MgSc6S8 (Fm-3m); r²SCAN; reflectance difference between polarizations at 555 nm: 0 points